Calculated properties

Compound & System & Functional & Remark & Quadrupole coupling eQVzz/h of ⁴⁵Sc [MHz] \\
\hline
periclase (MgO) & Ga-for-Mg substitution complexed with a Sc-for-Mg substitution (GaMg–ScMg), charge -1, spin 1/2, about C2v symmetry, nucleus: Sc with 6 O at 2.15 to 2.32 Å, part of the defect and with the most spin & DD-PBE0 on HSE06 geometries & not checked against measurements; the sign means little, as η is near 1 & -8.31 \\